DFT results

Within r²SCAN, PdNiSi2 (space group Pmn2_1) ([001] axis strained uniaxially by +1%) (remark: doubtful: the average over energy may be far from the value at the Fermi level itself, and can even change the other way) is found to have a density of states within about 0.2 eV of the Fermi level of 0.281 states/eV per atom. TiSnTaS6 (space group P3m1) ((0001) plane strained biaxially by +2%) was studied in LDA, where its density of states within about 0.2 eV of the Fermi level equals 0.319 states/eV per atom. Within GGA-PBEsol, CaBe2Ge2-type LaIr2Si2 ([001] axis strained uniaxially by +2%) (remark: doubtful) is found to have a density of states within about 0.2 eV of the Fermi level of 0.618 states/eV per atom. orthorhombic nickel monogermanide ([100] axis strained uniaxially by +1.6%) was studied in r²SCAN, where its density of states within about 0.2 eV of the Fermi level equals 0.297 states/eV per atom, its energy relative to the unstrained cell equals 1.802 meV/atom and its uniaxial stress, positive in tension equals 2.719 GPa. Within GGA-PBE, Ru2FeNi (space group C2/m) ((001) plane strained biaxially by +2.4%) is found to have a density of states within about 0.2 eV of the Fermi level of 1.207 states/eV per atom, a mean Fermi velocity of 3.428 10⁵ m/s, a spin polarisation near the Fermi level of -7.73 % and a largest spin moment on one atom of 2.203 μB. ThPd2H2 (space group P6/mmm) (on the lattice of ThNi2H2) was studied in GGA-PBEsol, where its density of states within about 0.2 eV of the Fermi level equals 0.358 states/eV per atom. Within LDA, LaSbTe4 (space group P-6m2) is found to have a density of states within about 0.2 eV of the Fermi level of 0.623 states/eV per atom. Within GGA-PBEsol, half-Heusler ErAuSn (space group F-43m) is found to have a density of states within about 0.2 eV of the Fermi level of 2.787 states/eV per atom, a mean Fermi velocity of 0.714 10⁵ m/s, a spin polarisation near the Fermi level of -89.91 % and a largest spin moment on one atom of 2.564 μB. Ga3AsSb2 (space group P3m1) (+2.4% uniaxial strain along [1-100]) was studied in GGA-PBEsol, where its density of states within about 0.2 eV of the Fermi level equals 0.033 states/eV per atom, its energy relative to the unstrained cell equals 3.723 meV/atom and its uniaxial stress, positive in tension equals 1.954 GPa. ordered CuS0.75Se0.25 (space group P3m1) was studied in LDA, where its density of states within about 0.2 eV of the Fermi level equals 0.731 states/eV per atom. cubic zirconium trialuminide was studied in GGA-PBE, where its density of states within about 0.2 eV of the Fermi level equals 0.457 states/eV per atom, its Drude plasma energy (mean over directions) equals 6.686 eV and its resistivity times mean free path, ρλ (mean over directions) equals 9.547 10⁻¹⁶ Ω m². BaSiN2 (space group P-6m2) was studied in optB88-vdW, where its density of states within about 0.2 eV of the Fermi level equals 0.424 states/eV per atom and its mean Fermi velocity equals 5.731 10⁵ m/s. TaMo (space group Pm-3m) was studied in GGA-PBE, where its density of states within about 0.2 eV of the Fermi level equals 0.647 states/eV per atom and its mean Fermi velocity equals 7.355 10⁵ m/s. simple cubic elemental bismuth was studied in revPBE+D3, where its density of states within about 0.2 eV of the Fermi level equals 0.546 states/eV per atom and its mean Fermi velocity equals 16.90 10⁵ m/s. Within GGA-PBE, PdCo3GeSi3 (space group R3) is found to have a density of states within about 0.2 eV of the Fermi level of 0.444 states/eV per atom. Within LDA, GdRu3 (space group Pm-3m) is found to have a density of states within about 0.2 eV of the Fermi level of 1.335 states/eV per atom, a mean Fermi velocity of 3.971 10⁵ m/s, a spin polarisation near the Fermi level of 18.64 % and a largest spin moment on one atom of 7.090 μB. CoFe (space group Pm-3m) was studied in GGA-PBEsol, where its density of states within about 0.2 eV of the Fermi level equals 0.768 states/eV per atom, its mean Fermi velocity equals 3.690 10⁵ m/s, its spin polarisation near the Fermi level equals -59.72 % and its largest spin moment on one atom equals 2.674 μB. Experimentally, it has an ordered moment of 3 μB (B2, for Fe, ordered alloy, approximate value, polarised neutron diffraction). Within r²SCAN, Li2AuIn (space group F-43m) is found to have a density of states within about 0.2 eV of the Fermi level of 0.293 states/eV per atom and a mean Fermi velocity of 11.06 10⁵ m/s. Within GGA-PBE, SnReSe4 (space group P2/m) is found to have a density of states within about 0.2 eV of the Fermi level of 0.579 states/eV per atom, a spin polarisation near the Fermi level of 24.10 % and a largest spin moment on one atom of 1.000 μB. Within GGA-PBEsol, PtLi3Sn4 (space group P2/m) (at the lattice parameters of PtCu3Sn4) is found to have a density of states within about 0.2 eV of the Fermi level of 0.367 states/eV per atom. Within GGA-PBEsol, Li6CS (space group P-6m2) is found to have a density of states within about 0.2 eV of the Fermi level of 0.111 states/eV per atom. Within vdW-DF-cx, CuSnO2 (space group P4mm) is found to have a density of states within about 0.2 eV of the Fermi level of 0.469 states/eV per atom and a mean Fermi velocity of 3.162 10⁵ m/s. Within PW91, RuNi (space group P4/mmm) is found to have a density of states within about 0.2 eV of the Fermi level of 1.390 states/eV per atom and a mean Fermi velocity of 3.726 10⁵ m/s. CoPd2NiAl4 (space group I4mm) was studied in r2SCAN+rVV10, where its density of states within about 0.2 eV of the Fermi level equals 0.332 states/eV per atom, its spin polarisation near the Fermi level equals -11.68 % and its largest spin moment on one atom equals 1.357 μB. Within LDA, ZrVS4 (space group P-6m2) ((0001) plane strained biaxially by +1%) is found to have a density of states within about 0.2 eV of the Fermi level of 0.486 states/eV per atom, a spin polarisation near the Fermi level of -44.74 % and a largest spin moment on one atom of 0.499 μB. A 2D sheet of LaNbSe6 was studied in LDA, where its density of states within about 0.2 eV of the Fermi level equals 0.310 states/eV per atom. ordered Sn0.5Ge0.5STe (space group Pm) (P = 4.5 GPa) was studied in r2SCAN+D3(BJ), where its density of states within about 0.2 eV of the Fermi level equals 0.423 states/eV per atom. Ce2BiO2 (space group I4/mmm) was studied in SCAN, where its density of states within about 0.2 eV of the Fermi level equals 1.000 states/eV per atom, its spin polarisation near the Fermi level equals 73.53 % and its largest spin moment on one atom equals 0.696 μB. Within GGA-PBE, NbMo3N4 (space group P2/m) (at the lattice parameters of HfMo3N4) is found to have a density of states within about 0.2 eV of the Fermi level of 0.502 states/eV per atom. Within GGA-PBE, PtPd2NiGe4 (space group Pm) ((001) plane strained biaxially by -0.5%) is found to have a density of states within about 0.2 eV of the Fermi level of 0.326 states/eV per atom, an energy relative to the unstrained cell of 0.442 meV/atom and a mean in-plane stress, positive in tension of -0.900 GPa. Within GGA-PBEsol, TlGaPAs (space group P3m1) (+2% uniaxial strain along [0001]) (remark: doubtful) is found to have a density of states within about 0.2 eV of the Fermi level of 0.057 states/eV per atom. Within GGA-PBE, L1₁-ordered CuPt is found to have a density of states within about 0.2 eV of the Fermi level of 0.434 states/eV per atom and a mean Fermi velocity of 7.293 10⁵ m/s.